Simulation summary

formula	case	theory	remark	result
clean Pt(111) surface	C atom (in C2H5; bonded to 2 H and C, and to Pt of the surface; one of 2 alike) of the adsorbed product of the step ZnEt* → Zn* + Et* (earlier: ZnEt2 dissociates at its bond to Et), adsorbed at a surface density of 0.94 × 10¹⁴ per cm²	r²SCAN ΔSCF on r²SCAN+rVV10 geometries	its lab check passed, but had no case like this; the program warned about the relaxation's electronic state; the product may have lower forms	C 1s core-level binding energy relative to EF (calibrated against one experimental peak) 283.23 eV
bare monoclinic-phase HfO₂ (001) substrate	C atom (bonded to O and Mo; one of 5 alike) of intact adsorbed Mo(CO)6, adsorbed at a surface density of 0.95 × 10¹⁴ per cm²	PBEsol ΔSCF on r²SCAN+rVV10 geometries	its lab check passed, but had no case like this; the surface is metastable, as it has a lower form; a bond of the surface opens	C 1s binding energy (referenced to the vacuum level of the adsorbate-free surface, calibrated to one measured line) 292.05 eV
clean W(110) surface	C atom (in C2H5; bonded to 2 H and C, and to 3 W of the surface; one of 2 alike) of the adsorbed product of the step ZnEt* → Zn* + Et* (earlier: ZnEt2 dissociates at its bond to Et), adsorbed at a surface density of 0.88 × 10¹⁴ per cm²	RPBE ΔSCF on r²SCAN+rVV10 geometries	its lab check passed, but had no case like this; the product may have lower forms	C 1s core-level binding energy relative to EF (calibrated against one experimental peak) 284.88 eV
a-SiO₂ (4.1 OH/nm²)	C atom (in C3H9OSi; bonded to 3 H and Si) of the adsorbed product of the step O-H* + SiHMe(OEt)2 → O-SiHMe(OEt)* + EtOH, adsorbed at a surface density of 0.69 × 10¹⁴ per cm²	HSE06 ΔSCF on r²SCAN+rVV10 geometries	its lab check passed, but had no case like this; one small patch, and a learned potential made the glass; the surface is metastable, as it has a lower form; the product may have lower forms	C 1s binding energy (referenced to the vacuum level of the adsorbate-free surface, calibrated to one measured line) 290.01 eV
surface-hydroxylated anatase TiO₂(001) (4.7 OH_t/nm²)	C atom (in C5H9N2, which has no bond to the surface; bonded to H and 2 N) of reacted 1,3-dimethylimidazol-2-ylidene (turned into C5H9N2 (with H from the slab, with no bond to the surface)), adsorbed at a surface density of 0.78 × 10¹⁴ per cm²	PBEsol ΔSCF on r²SCAN+rVV10 geometries	the real surface's full reconstruction is left out; other products may be lower	C 1s binding energy (referenced to the vacuum level of the adsorbate-free surface, calibrated to one measured line) 293.34 eV
bare Mo(110)	C atom (bonded to 3 H and C; one of 8 alike) of intact adsorbed Hf(OiPr)4, coverage 0.65 per nm²	PBEsol ΔSCF on r²SCAN+rVV10 geometries	its lab check passed, but had no case like this	C 1s core-level binding energy relative to EF (calibrated against one experimental peak) 284.80 eV
clean Cu(111) surface	C atom (bonded to 3 H and Cl) of intact adsorbed CH3Cl, adsorbed at a surface density of 1.14 × 10¹⁴ per cm²	r²SCAN ΔSCF on r²SCAN+rVV10 geometries	-	C 1s core-level binding energy relative to EF (calibrated against one experimental peak) 285.81 eV
clean Ir(111) surface	C atom (bonded to O and 2 C, and to Ir of the surface; C-O 1.44 Å, C-C 1.50 to 1.51 Å, C-surface Ir 2.18 Å; one of 2 alike) of intact adsorbed Ir(acac)3, adsorbed at a surface density of 0.63 × 10¹⁴ per cm²	PBEsol ΔSCF on r²SCAN+rVV10 geometries	its lab check passed, but had no case like this	C 1s core-level binding energy relative to EF (calibrated against one experimental peak) 285.32 eV
β-Si3N4(0001) with 6.0 F and 6.0 NH per nm²	C atom (bonded to 2 H, C and Al; one of 3 alike) of intact adsorbed AlEt3, coverage 0.67 per nm²	HSE06 ΔSCF on r²SCAN+rVV10 geometries	its lab check passed, but had no case like this; at best metastable, as a reacted form is lower	C 1s binding energy (referenced to the vacuum level of the adsorbate-free surface, calibrated to one measured line) 288.23 eV
clean Pd(111) surface	C atom (in C5H5Mg; bonded to H, 2 C and Mg; one of 5 alike) of reacted MgCp2 (split into C5H5Mg (on Pd) and C5H5 (on Pd)), adsorbed at a surface density of 0.95 × 10¹⁴ per cm²	r²SCAN ΔSCF on r²SCAN+rVV10 geometries	its lab check passed, but had no case like this; other products may be lower; a charge-transfer final state, so the main line may lie higher	C 1s core-level binding energy relative to EF (calibrated against one experimental peak) 284.04 eV
Ge(100)-(2×1) with one OH and one H coadsorbed on each dimer in a non-alternating arrangement along the row	C atom (in C2H6In; bonded to 3 H and In; one of 2 alike) of reacted InMe3 (split into C2H6In (on O) and CH3 (on Ge)), adsorbed at a surface density of 0.78 × 10¹⁴ per cm²	PBEsol ΔSCF on r²SCAN+rVV10 geometries	its lab check passed, but had no case like this; other products may be lower	C 1s binding energy (referenced to the vacuum level of the adsorbate-free surface, calibrated to one measured line) 288.54 eV
hydroxylated α-Al2O3(0001), with 15.3 bridging OH per nm²	C atom (in a molecule with no bond to the surface; bonded to H and 2 N; C-N 1.33 to 1.35 Å) of intact adsorbed 1,2,4-triazole, coverage 0.73 per nm²	PBEsol ΔSCF on r²SCAN+rVV10 geometries	-	C 1s binding energy (referenced to the vacuum level of the adsorbate-free surface, calibrated to one measured line) 290.84 eV
La₂O₃(0001) (hexagonal, hydroxylated, 10.0 OH/nm²)	C atom (in C6H16N2Zr; bonded to 3 H and N; one of 2 alike) of the adsorbed product of the step O-H* + O-Zr(NEtMe)3* → (O)2Zr(NEtMe)2* + HNEtMe (earlier: Zr(NEtMe)4 binds at O-H and loses NEtMe as HNEtMe), adsorbed at a surface density of 0.83 × 10¹⁴ per cm²	HSE06 ΔSCF on r²SCAN+rVV10 geometries	its lab check passed, but had no case like this; one of several forms of this termination; the surface is metastable, as it has a lower form; the product may have lower forms; a little less sure, as it converged slowly	C 1s binding energy (referenced to the vacuum level of the adsorbate-free surface, calibrated to one measured line) 289.07 eV
a-InGaZnO₄ (6.9 OH/nm²)	C atom (in C3H7AlO; bonded to 3 H and C; one of 2 alike) of the adsorbed product of the step O-H* + O-AlMe(OiPr)* → (O)2Al(OiPr)* + CH4 (earlier: AlMe2(OiPr) monomer binds at O-H and loses Me as CH4), adsorbed at a surface density of 0.86 × 10¹⁴ per cm²	PBEsol ΔSCF on r²SCAN+rVV10 geometries	its lab check passed, but had no case like this; one small patch, and a learned potential made the glass; the surface is metastable, as it has a lower form; the product may have lower forms	C 1s binding energy (referenced to the vacuum level of the adsorbate-free surface, calibrated to one measured line) 289.63 eV
bare (100)-oriented silicon surface with asymmetric dimers in a primitive (2×2) pattern	C atom (bonded to 2 H, N and C; C-N 1.46 Å, C-C 1.53 Å; one of 2 alike) of intact adsorbed Hf(NEtMe)4, adsorbed at a surface density of 0.42 × 10¹⁴ per cm²	r²SCAN ΔSCF on r²SCAN+rVV10 geometries	its lab check passed, but had no case like this	C 1s binding energy (referenced to the vacuum level of the adsorbate-free surface, calibrated to one measured line) 290.58 eV
hydroxylated m-ZrO₂(1̄11) at a bridging OH coverage of 4.5 nm⁻²	C atom (in C6H17HfN2O; bonded to 3 H and N; one of 2 alike) of the adsorbed product of the step O-Hf(NEtMe)3* + H2O → O-Hf(NEtMe)2(OH)* + HNEtMe (earlier: Hf(NEtMe)4 binds at O-H and loses NEtMe as HNEtMe), adsorbed at a surface density of 0.75 × 10¹⁴ per cm²	HSE06 ΔSCF on r²SCAN+rVV10 geometries	its lab check passed, but had no case like this; the product may have lower forms	C 1s binding energy (referenced to the vacuum level of the adsorbate-free surface, calibrated to one measured line) 290.43 eV